Within HSE06 at r2SCAN's lattice, the tin-carbon pair (Sn_Si–Cᵢ) in Si-I (Cs-symmetric defect, net charge -1) (remark: the defect has a further local mode, which wasn't calculated) is found to have a ⟨d(C–Si)⟩ (defect C, 3 neighbors, 64-site cell, 1 k-point) of 1.773 angstrom.